Computed values

- trigonal AlGa3N3Sb (P3m1): DFT-r2SCAN lowest optical phonon frequency at Γ (imaginary shown as negative) 39.20 1/cm
- NaCd2AlS4 (I-42m): vdW-DF3-opt2 lowest optical phonon frequency at Γ (imaginary shown as negative) 58.26 1/cm